formula	symmetry	system	functional	remark	net spin moment of the cell [μB]	largest spin moment on one atom [μB]
ScBaO2I	C2/c	Se-for-I substitution, 1 in 6	r²SCAN	-	1	0.714
3C-SiC	F-43m	In substituting for Si, 1 in 16	GGA-PBEsol	doubtful	0.261	0.019
MoSSe	P-6m2	neutral Mo vacancy (next to 6 S), 24-atom cell	revPBE	doubtful: the moment doesn't fit the electron count, so bands are partly filled on this k-mesh	1.811	0.255
α-silicon nitride	-	S-for-N substitution (site 4 of 4), 1 in 16	GGA-PBEsol	doubtful: the moment doesn't fit the electron count, so bands are partly filled on this k-mesh	0.753	0.043
NbTaLi2O6	R3	Pd-for-Li substitution (site 2 of 2), 1 in 8	GGA-PBE	-	1	0.708
SnSSe	P3m1	Sb-for-Se substitution, under -1.2% of biaxial strain in the (0001) plane, 1 in 9	r²SCAN	doubtful	0.500	0.110
GeSb2Se4	R3m	Ti-for-Sb substitution (site 1 of 2), 25% Ti	LDA	-	0.999	0.857
ZnSnO3	R32	N substituting for O (site 2 of 2), 1 in 24	MS2	-	1	0.266
orthorhombic calcium chloride	Pnnm	Te-for-Cl substitution, 1 in 16	PBE+D3(BJ)	-	1	0.851
CuZn2InSe4	I-42m	Ni substituting for Cu, 1 in 4	GGA-PBEsol	-	1.074	0.828
B2 FeCo	-	Mn-for-Fe substitution, 1 in 16	GGA-PBE	-	73.78	3.111
In2Ga2S3Se	P3m1	Cl substituting for S (site 3 of 3), 1 in 12	LDA	doubtful	0.093	0.006
Li2BiAsO6	R3	neutral Bi interstitial, 40-atom cell	mBJ	-	1	0.245
In2GaAlAs4	R3m	neutral Ga-on-As antisite (next to 1 Al and 3 In), 32-atom cell	HSE06	doubtful	0.495	0.093
Cu2Ni	Fm-3m	Mn-for-Ni substitution, 1 in 8	LDA	doubtful: the moment doesn't fit the electron count, so bands are partly filled on this k-mesh	3.832	3.233
baddeleyite-type hafnium dioxide	-	N-for-O substitution (4-fold site), 12.5% N	LDA	-	1	0.240
ZrHfSi2O8	I-4m2	neutral Si vacancy (site 2 of 2), 36-atom cell	GGA-PBE	-	4	0.693
In3AlAs4	R3m	neutral As interstitial, 32-atom cell	GGA-PBE	doubtful	0.155	0.015
Nb2YLaO8	C2	neutral Nb vacancy (site 2 of 2), 24-atom cell	GGA-PBEsol	-	1	0.268
TiCuAl	P3m1	neutral Cu-on-Ti antisite, 27-atom cell	GGA-PBE	doubtful	0.002	0.002
MgRbBO3	P63/mmc	Zn-for-B substitution, 1 in 6	TPSS	-	0.926	0.138
BaPbS2O8	Pmc21	neutral S vacancy (site 2 of 2), 24-atom cell	optB86b-vdW	-	2	0.778
Ga5InAs6	P3m1	Ge-for-Ga substitution (site 2 of 5), 1 in 20	revPBE+D3(BJ)	doubtful	0.314	0.062
beta-tin(IV) nitride	-	Ga-for-Sn substitution, 1 in 12	GGA-PBE	doubtful: the cell isn't fully relaxed	0.634	0.179